Computed values

Calculations on Fe2La3N3P2 (space group #139) with PET-OMat-S (machine-learned potential) yield an elastic modulus C44 of 81.14 GPa, a Poisson's ratio (Voigt–Reuss–Hill average) of 0.261, a longitudinal sound velocity v_l (polycrystalline) of 6.151 km/s, a speed of sound (shear waves, polycrystal) of 3.500 km/s and a Debye temperature from elastic constants of 465.6 K.

With SevenNet-0 (machine-learned potential), we obtain for CdMg5SSe5 (space group #157) an elastic modulus C44 of 14.69 GPa, a highest Gamma-point phonon wavenumber of the calculated cell of 294.5 1/cm, an energy relative to the composition-weighted average of Cd6SSe5 and Mg6SSe5 in their P31m forms of 1.238 meV per atom, a Poisson's ratio (Voigt–Reuss–Hill average) of 0.339, a longitudinal sound velocity v_l (polycrystalline) of 4.465 km/s and a speed of sound (shear waves, polycrystal) of 2.202 km/s.

Calculations on ThCuAsO (space group P4/nmm) with MACE-MPA-0 (machine-learned potential) yield an elastic modulus C44 of 73.26 GPa, a Poisson's ratio (Voigt–Reuss–Hill average) of 0.299, a longitudinal sound velocity v_l (polycrystalline) of 4.638 km/s, a speed of sound (shear waves, polycrystal) of 2.482 km/s and a Debye temperature from elastic constants of 323.6 K.

Calculations on AuHf2Ta (space group #123) with PET-MAD-S 1.6 (machine-learned potential) (remark: doubtful: it relaxed to a cell whose proportions differ from the given one's by over 8%) yield an elastic modulus C44 of 89.47 GPa and a Poisson's ratio (Voigt–Reuss–Hill average) of 0.390.

With PET-OMAD-S (machine-learned potential), we obtain for Ca5Pd4Au (space group P4/mmm) an elastic modulus C44 of 28.52 GPa, a Poisson's ratio (Voigt–Reuss–Hill average) of 0.333, a longitudinal sound velocity v_l (polycrystalline) of 3.701 km/s, a speed of sound (shear waves, polycrystal) of 1.853 km/s and a Debye temperature from elastic constants of 223.5 K.

Calculations on AgCo2Ni (space group #139) with EAM (force field) yield an elastic modulus C44 of 65.13 GPa and a Poisson's ratio (Voigt–Reuss–Hill average) of 0.371.

Calculations on ordered Hg0.25Zn0.75S0.75Te0.25 (space group #156) with PET-OMat-S (machine-learned potential) yield an elastic modulus C44 of 19.87 GPa, a Poisson's ratio (Voigt–Reuss–Hill average) of 0.315, a longitudinal sound velocity v_l (polycrystalline) of 3.967 km/s, a speed of sound (shear waves, polycrystal) of 2.061 km/s and a Debye temperature from elastic constants of 237.7 K.

With r2SCAN, we obtain for AlTi5Zn4 (space group #123) (remark: doubtful) an elastic modulus C44 of 112.1 GPa, a largest single-site spin moment (m_max) of 0.817 μB and a Poisson's ratio (Voigt–Reuss–Hill average) of 0.253.

Calculations on Cl2SSr2 (space group #12) with rVV10 yield an elastic modulus C44 of 9.40 GPa and a Poisson's ratio (Voigt–Reuss–Hill average) of 0.278.

Calculations on GaLiMn2O6 (space group #146) with SevenNet-l3i5 (machine-learned potential) yield an elastic modulus C44 of 71.00 GPa and a Poisson's ratio (Voigt–Reuss–Hill average) of 0.275.

Calculations on Co7Pt (space group #225) with PBEsol yield an elastic modulus C44 of 160.5 GPa, a largest single-site spin moment (m_max) of 1.763 μB, a ΔE_mix vs. Fm-3m Co and Fm-3m Pt of -10.72 meV per atom, a Poisson's ratio (Voigt–Reuss–Hill average) of 0.292, a longitudinal sound velocity v_l (polycrystalline) of 5.797 km/s and a speed of sound (shear waves, polycrystal) of 3.144 km/s.

Calculations on P2PbSe6Sn2 (space group #147) with PBEsol yield an elastic modulus C44 of 17.50 GPa, a highest Gamma-point phonon wavenumber of the calculated cell of 360.2 1/cm, an energy relative to the composition-weighted average of Sn3P2Se6 and Pb3P2Se6 in their P-3 forms of 5.519 meV per atom, a Poisson's ratio (Voigt–Reuss–Hill average) of 0.380, a longitudinal sound velocity v_l (polycrystalline) of 3.070 km/s and a speed of sound (shear waves, polycrystal) of 1.351 km/s.

Calculations on Sc2SbBi (space group P63/mmc) with MACE-MPA-0 (machine-learned potential) yield an elastic modulus C44 of 52.88 GPa and a Poisson's ratio (Voigt–Reuss–Hill average) of 0.263.

With r2SCAN, we obtain for Ag3CsP2Rb2 (space group #166) an elastic modulus C44 of 13.65 GPa, a Poisson's ratio (Voigt–Reuss–Hill average) of 0.303, a longitudinal sound velocity v_l (polycrystalline) of 2.890 km/s, a speed of sound (shear waves, polycrystal) of 1.537 km/s and a Debye temperature from elastic constants of 165.5 K.

Calculations on AgBa2NRh (space group #123) with PET-OMat-S (machine-learned potential) yield an elastic modulus C44 of 16.71 GPa, a Poisson's ratio (Voigt–Reuss–Hill average) of 0.290, a longitudinal sound velocity v_l (polycrystalline) of 3.717 km/s, a speed of sound (shear waves, polycrystal) of 2.020 km/s and a Debye temperature from elastic constants of 226.2 K.

Calculations on AlSb2Y6 (space group #189) with PET-OMAD-S (machine-learned potential) yield an elastic modulus C44 of 42.50 GPa, a Poisson's ratio (Voigt–Reuss–Hill average) of 0.281, a longitudinal sound velocity v_l (polycrystalline) of 4.152 km/s, a speed of sound (shear waves, polycrystal) of 2.293 km/s and a Debye temperature from elastic constants of 252.9 K.

Calculations on ordered Cd0.5Zn0.5Te (space group #156) with Stillinger-Weber (force field) yield an elastic modulus C44 of 16.62 GPa, a Poisson's ratio (Voigt–Reuss–Hill average) of 0.315, a longitudinal sound velocity v_l (polycrystalline) of 3.614 km/s, a speed of sound (shear waves, polycrystal) of 1.877 km/s and a Debye temperature from elastic constants of 199.0 K.

With PET-MAD-S 1.6 (machine-learned potential), we obtain for AgBCdHgSe4 (space group #82) an elastic modulus C44 of 26.24 GPa, a highest Gamma-point phonon wavenumber of the calculated cell of 514.4 1/cm, an energy relative to the composition-weighted average of AgHg2BSe4 and AgCd2BSe4 in their I-4 forms of -3.464 meV per atom, a Poisson's ratio (Voigt–Reuss–Hill average) of 0.342, a longitudinal sound velocity v_l (polycrystalline) of 3.669 km/s and a speed of sound (shear waves, polycrystal) of 1.799 km/s.

Calculations on AuCo2Cu3Sn6 (space group #149) with PET-OMat-S (machine-learned potential) yield an elastic modulus C44 of 42.76 GPa, a Poisson's ratio (Voigt–Reuss–Hill average) of 0.344, a longitudinal sound velocity v_l (polycrystalline) of 3.824 km/s, a speed of sound (shear waves, polycrystal) of 1.863 km/s and a Debye temperature from elastic constants of 232.8 K.

Calculations on TaNb2WC4 (space group R3m) with PET-OMat-S (machine-learned potential) yield an elastic modulus C44 of 195.0 GPa, a Poisson's ratio (Voigt–Reuss–Hill average) of 0.271, a longitudinal sound velocity v_l (polycrystalline) of 6.874 km/s, a speed of sound (shear waves, polycrystal) of 3.850 km/s and a Debye temperature from elastic constants of 571.3 K.

Calculations on AgCa3Mg2 (space group #123) with PET-OMat-S (machine-learned potential) yield an elastic modulus C44 of 21.52 GPa, a Poisson's ratio (Voigt–Reuss–Hill average) of 0.298, a longitudinal sound velocity v_l (polycrystalline) of 4.051 km/s, a speed of sound (shear waves, polycrystal) of 2.174 km/s and a Debye temperature from elastic constants of 234.4 K.

Calculations on As2CaFeNi (space group #119) with PET-OMat-S (machine-learned potential) (remark: not the ground state) yield an elastic modulus C44 of 43.37 GPa, a Poisson's ratio (Voigt–Reuss–Hill average) of 0.262, a longitudinal sound velocity v_l (polycrystalline) of 4.545 km/s, a speed of sound (shear waves, polycrystal) of 2.583 km/s and a Debye temperature from elastic constants of 333.4 K.

With PET-OMat-S (machine-learned potential), we obtain for GaRhV2 (space group #139) an elastic modulus C44 of 112.1 GPa, a Poisson's ratio (Voigt–Reuss–Hill average) of 0.316, a longitudinal sound velocity v_l (polycrystalline) of 5.803 km/s, a speed of sound (shear waves, polycrystal) of 3.010 km/s and a Debye temperature from elastic constants of 418.7 K.

With PET-OMAD-S (machine-learned potential), we obtain for AlB2Mg2Rh5 (space group #127) an elastic modulus C44 of 91.72 GPa and a Poisson's ratio (Voigt–Reuss–Hill average) of 0.280.

With PET-MAD-S 1.6 (machine-learned potential), we obtain for CuGa4Ir3Sr2 (space group #115) an elastic modulus C44 of 31.32 GPa and a Poisson's ratio (Voigt–Reuss–Hill average) of 0.380.

Calculations on HfMgPd2 (space group #65) with MACE-MPA-0 (machine-learned potential) yield an elastic modulus C44 of 44.66 GPa, a Poisson's ratio (Voigt–Reuss–Hill average) of 0.319, a longitudinal sound velocity v_l (polycrystalline) of 3.496 km/s, a speed of sound (shear waves, polycrystal) of 1.802 km/s and a Debye temperature from elastic constants of 231.2 K.

With PET-OMat-S (machine-learned potential), we obtain for La3RhIn3Sn2 (space group P-62m) an elastic modulus C44 of 45.44 GPa, a Poisson's ratio (Voigt–Reuss–Hill average) of 0.276, a longitudinal sound velocity v_l (polycrystalline) of 3.705 km/s, a speed of sound (shear waves, polycrystal) of 2.062 km/s and a Debye temperature from elastic constants of 227.3 K.

With PET-MAD-S 1.6 (machine-learned potential), we obtain for AlBaF6Li (space group #149) an elastic modulus C44 of 35.22 GPa, a Poisson's ratio (Voigt–Reuss–Hill average) of 0.318, a longitudinal sound velocity v_l (polycrystalline) of 4.845 km/s, a speed of sound (shear waves, polycrystal) of 2.503 km/s and a Debye temperature from elastic constants of 346.1 K.

Calculations on ordered Hf0.5Zr0.5N (space group #187) with PET-MAD-S 1.6 (machine-learned potential) yield an elastic modulus C44 of 148.8 GPa and a Poisson's ratio (Voigt–Reuss–Hill average) of 0.193.

With MACE-MPA-0 (machine-learned potential), we obtain for Al2Ba2O9SrTi (space group #164) an elastic modulus C44 of 74.82 GPa, a highest Gamma-point phonon wavenumber of the calculated cell of 623.6 1/cm, an energy relative to the composition-weighted average of Sr3TiAl2O9 and Ba3TiAl2O9 in their P-3m1 forms of 3.872 meV per atom, a Poisson's ratio (Voigt–Reuss–Hill average) of 0.281, a longitudinal sound velocity v_l (polycrystalline) of 6.891 km/s and a speed of sound (shear waves, polycrystal) of 3.801 km/s.

Calculations on Co2Ga2Sn (space group #164) with MACE-MPA-0 (machine-learned potential) yield an elastic modulus C44 of 44.95 GPa and a Poisson's ratio (Voigt–Reuss–Hill average) of 0.295.

With PET-MAD-S 1.6 (machine-learned potential), we obtain for BiCa4ITe2 (space group #139) an elastic modulus C44 of 17.07 GPa, a Poisson's ratio (Voigt–Reuss–Hill average) of 0.236, a longitudinal sound velocity v_l (polycrystalline) of 3.768 km/s, a speed of sound (shear waves, polycrystal) of 2.215 km/s and a Debye temperature from elastic constants of 226.7 K.